Calculated properties

Q: What does r2SCAN ΔSCF give for an N atom (bonded to 1 N at 1.40 Å and 4 Ti at 1.99 to 2.13 Å; 2.5 Å from the defect's centre; 0.3 Å into the electrode from the electrode's outer plane) at interstitial O (2.3 Å into the electrode from the electrode's outer plane) in a stack of TiN(001)/monoclinic HfO₂(010)/TiN(001) capacitor (remark: atoms' shifts narrowly missed their lab check; one small model of the interface; the stack has a lower, rebuilt form; includes a wider rearrangement of the stack; atoms move off their sites)?
A: The N 1s core-electron binding energy (CEBE) from the Fermi level, with one-line calibration to experiment is 398.03 eV and the E_B(N 1s) − mean E_B(N 1s, defect-free electrode interior) is 1.00 eV.

Task: estimate the HSE06 on r2SCAN geometries result for a Zn atom (bonded to 4 O; 2.47 Å from the defect) at interstitial H (charge -1; as a hydroxyl; nearest metals Ga at 2.4 Å, Zn at 2.5 Å, Zn at 2.5 Å, Ga at 2.8 Å and Ga at 3.0 Å) in a-Ga-Zn-O (cation ratio Ga:Zn = 1:1) (remark: such values missed their lab check; a learned potential made the glass; metals trap two of the electrons).
Answer: nuclear quadrupole coupling constant C_Q of ⁶⁷Zn -21.6 MHz

Task: estimate the RPBE + harmonic transition-state theory on rescaled rev-vdW-DF2 geometries and vibrations result for B diffusing outward at the Ni(111) surface in the ferromagnetic state (2.1 B atoms/nm², from its most stable site 2.15 to 4.3 Å deep to that up to 2.15 Å deep) (remark: not checked against measurements).
Answer: decimal logarithm of the rate constant k in reciprocal seconds at 200 °C -1.6, decimal logarithm of the rate constant k in reciprocal seconds at 300 °C 1.0 and decimal logarithm of the rate constant k in reciprocal seconds at 400 °C 2.9

Q: What does PBEsol at r2SCAN's lattice give for an As antisite on the Ga site next to B at the Ga position in zinc-blende GaAs [F-43m, no. 216] (charge +2, Cs symmetry, local vibrational mode: the 2nd highest of 3)?
A: The harmonic vibrational frequency (64-site supercell, single k-point) is 516 cm^-1.

Q: What does HISS give for interstitial F near the a-Al₂O₃/a-InGaZn₄O₇ interface (3.7 Å into the amorphous Al2O3 from interface 1, bonded to 1 Al at charge +1, bonded to 2 Al at charge -1, Fermi level at the VBM of amorphous InGaZn4O7, against F2 molecules) (remark: one site in one model; includes a wider rearrangement of the stack; the defect moves or rebonds away from this site; its depth differs with its charge; not checked against measurements)?
A: The formation energy (q = +1) is -2.81 eV.

Q: What does HSE06-D3(BJ)//r2SCAN+rVV10 give for the reaction H2O(g) → OH* + H* (dissociative adsorption) at the two atoms of one dimer (bare As and bare As) on clean InAs(001)-β2(2×4) (the dimer is a top one, 2.96 nm² cell) (remark: r2SCAN+rVV10 missed its lab check on barriers; a higher saddle may lie on the way)?
A: The transition state energy with respect to the isolated reactants is 2.08 eV and the ΔE‡_rev is 0.72 eV.

Q: What does r2SCAN+rVV10 give for the etch step (*N)SiF3 + COF2(g) → *N(COF) + SiF4(g) (COF2 breaking the last Si-N back bond; once the site has reacted with 2 HF; the site also has a dative bond) on β-Si₃N₄(0001) slab capped with 6.0 NH₂/nm² and 6.0 NH/nm² (1.50 nm² cell) (remark: this method missed its lab check on barriers; a higher saddle may lie on the way; a lower path may exist; other bonds change too; the reference surface relaxed to a lower form; the saddle covers only a later part of the step)?
A: The reaction barrier measured from the adsorbed initial state is 2.35 eV, the barrier height relative to the separated reactants is 1.89 eV and the overall activation energy (maximum energy rise from any state to any later state, desorption included) is 2.35 eV.

Q: What does HSE06 give for W on Al's site in Ga7AlAs8 [F-43m] (an ordered alloy) (remark: a charge may not be stable)?
A: The q_min (lowest stable charge state) is -1 e.

Task: estimate the ωB97X-D3(BJ) result for the gas-phase conversion of SiH₃N(CH₃)₂ to SiH₃NHN(CH₃)₂ via protonolysis by (CH₃)₂NNH₂ with release of HN(CH₃)₂.
Answer: Si–N interatomic distance for the bond that reacts in the first reactant 1.72 angstrom, MBO of the reacting Si–N bond in reactant 1 1.11, Hirshfeld charge of Si in the first reactant 0.34 e, H–N bond length (reacting bond, second reactant) 1.01 angstrom and BO_Mayer(H–N) of the reacting bond in reactant 2 0.99

Task: estimate the r2SCAN result for an O vacancy with added Se near the interface of amorphous SiO2 on amorphous InGaZnO4 (0.8 Å into the amorphous InGaZnO4 from interface 1) (remark: one site in one model; shallow levels aren't counted; includes a wider rearrangement of the stack; a more oxidized form may be more stable).
Answer: equilibrium trap charge state with E_F at E_v of a-InGaZnO₄ 4 e and equilibrium charge state at E_F = E_C in a-InGaZnO₄ 0.00 e

Q: What does LAK on r2SCAN geometries give for a Ga atom (bonded to 4 O; 3.11 Å from the defect) at interstitial H (charge +1; as a hydroxyl; nearest metals Ga at 2.5 Å, Ga at 2.6 Å, In at 2.8 Å, Ga at 2.8 Å and Ga at 2.8 Å) in amorphous In-Ga oxide (In:Ga = 1:5) (remark: such values missed their lab check; a learned potential made the glass; includes a lasting rearrangement of the glass)?
A: The ⁷¹Ga C_Q is -28.0 MHz.

Q: What does r2SCAN+rVV10 with PBEsol's Born charges and ε∞ give for a rutile TiO₂ supercell (16 formula units) with 1 Ga and 1 V substituting for Ti atoms (lowest arrangement found, stress-free, space group Cm, the ideal rutile cell's axes a ≤ b, single domain at 0 K and fixed strain) (remark: this method missed its lab check; the cell is polar, so this may be a frozen ferroelectric's response; undoped rutile TiO2 comes out much too soft)?
A: The Tr(ε_static)/3 is 172, the static dielectric constant ε_0 in the a direction is 162, the static relative permittivity along the b axis is 162 and the ε_c(0) is 191.

Task: estimate the HSE06 on r2SCAN geometries result for an O atom (neighbours Ga at 1.90 Å (which has 4 O), Ga at 1.91 Å (4 O), Ga at 1.93 Å (4 O); 2.78 Å from the defect) at an O vacancy (charge 0; the missing O was bonded to 2 Ga and 1 Zn; nearest metals Ga at 1.7 Å, Zn at 1.7 Å, Ga at 2.4 Å, Ga at 3.2 Å and Ga at 3.5 Å) in amorphous Ga-Zn oxide (Ga:Zn = 2:1) (remark: such values missed their lab check; a learned potential made the glass).
Answer: ¹⁷O quadrupole coupling constant (C_Q) 6.33 MHz and asymmetry parameter η of the electric field gradient tensor 0.15

Task: estimate the PBE0-D3(BJ)//ωB97X-D3(BJ) result for the gas-phase ion-pair formation e⁻ + CrO2(OH)(OiPr) → CrO(OH)(OiPr)⁺ + O⁻ + e⁻ (remark: not checked against measurements; the double hybrid and the other functionals disagree).
Answer: 0 K thermochemical limit for the reaction 11.35 eV

Q: What does PBEsol on HSE06 geometries give for Ni at the Zr position in monoclinic ZrO₂ [P2₁/c, no. 14] (charge 0, spin 1, about C1 symmetry, nucleus: Zr with 7 O at 2.05 to 2.28 Å, 3.87 Å from the atom with the most spin) (remark: hardly checked against measurements for such a metal; a lower, rearranged state exists; not a gapped ground state in this method; the isotropic part is numerically unsure by about 3 MHz; the isotropic part lacks core polarization)?
A: The isotropic hyperfine parameter a for zirconium-91 is 3.43 MHz.

Task: estimate the rev-vdW-DF2 result for Mo((CH3)3CN)2Cl2 adsorbed on Mo(110) precovered with 2.3 (CH3)3CN per nm² (1.75 nm² cell) (remark: this method missed its lab check on clean surfaces; it may split as it lands; an adsorbed state may be short-lived).
Answer: ΔE_ads relative to the clean surface (positive = weaker adsorption) 2.09 eV

Task: estimate the PBEsol result for Ti diffusion along the Cu(111)/Ta-terminated WC-type TaN(0001) coincidence interface (matched at 4:3 surface cells, rotated by 30°, TaN strained by -0.6% and -0.6%) (remark: the same calculation in r2SCAN missed its lab check; an idealized interface).
Answer: diffusion activation energy along [-101], including any defect formation 1.30 eV, diffusion activation energy along [1-21], including any defect formation 1.30 eV, activation energy difference relative to bulk diffusion, along the easiest direction -0.67 eV and difference between grain-boundary and bulk activation energies plus segregation energy (lowest-barrier direction) -0.92 eV

Q: What does PBEsol + Landauer transport give for the C54 TiSi₂ (113) twin boundary with Mo substituting for Si (2.79 solute atoms per nm², with a the shortest axis and c the longest) (remark: the same calculation in r2SCAN missed its lab check on pure metals' clean boundaries; may not be converged)?
A: The additional specific resistance due to the solute is 0.15 fΩ m², the area-specific resistance is 1.80 fΩ m², the average electron reflection coefficient is 52.0 % and the G/A (Landauer) is 0.2883 ×10¹⁵ S/m².

Task: estimate the r2SCAN result for an O atom (neighbours Ga at 1.79 Å (which has 4 O), Zn at 1.90 Å (4 O), Zn at 1.90 Å (4 O); 3.62 Å from the defect) at an O vacancy holding one H (charge -1; as H on metal; the missing O was bonded to 1 In, 1 Ga and 1 Zn; nearest metals Ga at 1.8 Å, Zn at 2.5 Å, In at 2.6 Å, Zn at 3.0 Å and In at 3.5 Å) in amorphous multicomponent oxide with In, Ga and Zn cations in a mole ratio of 4:2:3 (remark: such values missed their lab check; a learned potential made the glass; it may ionize in a larger cell; metals trap two of the electrons, and in HSE06 such forms are almost never as stable as charge +1).
Answer: ¹⁷O quadrupole coupling constant (C_Q) 4.08 MHz and asymmetry parameter η of the electric field gradient tensor 0.42

Q: What does r2SCAN give for Be_Ta substitutional defect in amorphous Ta₃₉Al₁₄N₄₇ (mean over sites) (remark: not checked against measurements; a learned potential made the glass)?
A: The E_f of the substitutional defect relative to bulk Be and bulk Ta is 0.97 eV.

Q: What does RPBE ΔSCF on r2SCAN+rVV10 geometries give for a surface Pd atom (bonded to 9 Pd, and to In of the adsorbate; level with the adsorbate-free surface's top heavy atom; one of 3 alike) beside reacted InMe3 (split into CH3In (on Pd) and 2 × CH3 (on Pd)) on clean (111) surface of palladium (coverage 0.95 per nm²) (remark: its lab check passed, but had no case like this; other products may be lower)?
A: The E_B(Pd 3d5/2) (E_F = 0, calibrated to one experimental line) is 335.24 eV and the ΔBE(Pd 3d5/2) vs. the substrate peak is 0.15 eV.

Q: What does r2SCAN with a full core hole give for an O atom (neighbours Ga at 1.86 Å (which has 4 O), Zn at 1.86 Å (4 O), Ga at 1.90 Å (4 O)) in reduced-density amorphous InGaZnO₄ (ρ = 5.53 g cm⁻³) (defect-free, quenched sample 6, 1 eV broadening, energy scale calibrated to ZnO's measured peak) (remark: such values missed their lab check; a learned potential made the glass)?
A: The X-ray absorption onset E_onset at the O K edge (0.25 Mb criterion) is 532.36 eV, the center of gravity of the O K-edge absorption from 528 to 548 eV is 538.77 eV, the X-ray absorption peak energy E_p (O K edge, 1st of 4 peaks) is 534.3 eV, the absorption peak position E_peak at the O K edge (peak 2 of 4) is 537.3 eV, the hν at O K-edge XAS peak 3 of 4 is 543.8 eV and the location of the 4th of 4 maxima in the O K-edge absorption cross-section is 547.3 eV.

Q: What does PBEsol on HSE06 geometries give for Ta on Hf's site next to Zr on Hf's site in HfO2 [Pca21] (charge 0, spin 1/2, about C1 symmetry, nucleus: Zr with 7 O at 2.04 to 2.28 Å, part of the defect, 3.77 Å from the atom with the most spin) (remark: hardly checked against measurements for such a metal; the isotropic part is numerically unsure by about 3 MHz; the electron may be partly the host's own; the isotropic part lacks core polarization)?
A: The isotropic hyperfine parameter a for zirconium-91 is 10.6 MHz.

Q: What does optB88-vdW//rev-vdW-DF2 give for CH₃CH₂I* dissociation to CH₂CH₂I* + H* on CH₂CHCHCH₂/Ru(0001) with 2.0 CH₂CHCHCH₂ species/nm² (1.02 nm² cell) (remark: the same calculation in rev-vdW-DF2 missed its lab check on clean surfaces' barriers; any barrier to entering the layer is left out; the saddle is mainly another motion than the bond's breaking; further bonds break past the saddle; the top lies below the separated reactants or products)?
A: The energy of the activated complex relative to the reactant in the gas phase is -1.13 eV.

Task: estimate the rev-vdW-DF2//r2SCAN+rVV10 result for the reaction Ga* + F* + Si(CH3)3(OCH3)(g) → Ga(OCH3)* + SiF(CH3)3(g) at a top Ga atom (originally bonded to 3 N and 3 F) on GaN(0001):F (3 F per 4 top Ga) (1.40 nm² cell) (remark: not checked against measurements; the polar slab has an unscreened field).
Answer: reaction energy of the ligand uptake step -0.84 eV

Task: estimate the r2SCAN+rVV10 result for the reaction Si-CH3 + HBr → Si-Br + CH4 of one molecule with one Si-CH3 bond in organosilicate glass (SiCOH) with one methyl group to three Si (modelled as Si30C10O55H30) (at one 1.84 Å bond picked for a low transition state, with the attacked Si bonded to 3 O and 1 C, and the leaving C to 3 H and 1 Si at angles of 111°, 111° and 111° to the bond) (remark: not checked against measurements; the glass is a bond-switching model).
Answer: ΔE(free molecule + empty glass → pre-reaction complex) -0.40 eV

Task: estimate the ωB97M-V//r2SCAN+rVV10 with a CCSD(T) cluster correction result for the reaction H(g) + NH2* → NH* + H2(g) (abstraction by a radical) at a surface C atom on otherwise H-covered diamond(001)-2×1 (a neighbouring C bears H, 1.01 nm² cell) (remark: r2SCAN+rVV10 missed its lab check on barriers).
Answer: activation energy with respect to the adsorbed reactant 0.48 eV, transition state energy with respect to the isolated reactants 0.49 eV, ΔE‡_rev (adsorbed products) 0.72 eV and overall activation energy, largest rise from any state to a later one, with desorption included 0.49 eV

Q: What does r2SCAN+rVV10//rev-vdW-DF2 give for MoO₂Cl₂* on Mo₃Si(110) (Si-terminated) with 11.8 O per nm² pre-adsorbed (1.35 nm² cell) (remark: the same calculation in rev-vdW-DF2 missed its lab check on clean surfaces; the surface itself rearranges; the layer rearranges into a higher form than its reference, and a lower one may exist; it may split as it lands; the layer has a lower arrangement that the search missed)?
A: The adsorption energy E_ads (negative = bound) is -1.74 eV and the ΔE_ads relative to the clean surface (positive = weaker adsorption) is 1.44 eV.

Task: estimate the rev-vdW-DF2 result for atomic O adsorbed on Al-terminated D023-ZrAl3(110).
Answer: net Bader charge of the adsorbate -1.65 e, ΔΦ upon adsorption (1 adsorbate per 1.47 nm²) 0.01 eV and highest unscaled harmonic adsorbate frequency ω_max 603 cm^-1

Task: estimate the r2SCAN result for Mg at the In position next to Si at the In position in cubic In₂O₃ (charge 0, C1 symmetry, atom: the defect's Si, with 4 O as neighbours) (remark: the structure may be metastable in r2SCAN; further local modes may be missing).
Answer: on-site force constant along the stiffest axis (all other atoms fixed) 37.9 eV/Å², on-site IFC (intermediate axis, other atoms fixed) 30.4 eV/Å² and minimum principal value of the onsite force-constant tensor Φ_ii (all other atoms clamped) 28.1 eV/Å²

Task: estimate the HSE06 on r2SCAN geometries result for a Ga atom (bonded to 5 O; 3.47 Å from the defect) at an O vacancy holding two H (charge +2; as one H on metal and a hydroxyl; the missing O was bonded to 3 Ga; nearest metals Ga at 1.8 Å, Ga at 2.0 Å, Ga at 2.2 Å, Ga at 3.1 Å and Zn at 3.6 Å) in amorphous Ga-Zn oxide (Ga:Zn = 5:1) (remark: such values missed their lab check; a learned potential made the glass; the sign means little, as η is near 1).
Answer: ⁷¹Ga C_Q -9.6 MHz

Task: estimate the r2SCAN with a full core hole result for an O atom (neighbours Ga at 1.88 Å (which has 6 O), In at 2.19 Å (6 O), In at 2.20 Å (6 O)) in amorphous multicomponent oxide with In, Ga and Zn cations in a mole ratio of 3:2:1 (defect-free, quenched sample 5, 1 eV broadening, energy scale calibrated to ZnO's measured peak) (remark: not checked against measurements; a learned potential made the glass).
Answer: O K-edge absorption cross section at the 1st of 2 peaks 1.07 Mb and σ_peak (O K-edge, 2nd of 2 peaks) 0.94 Mb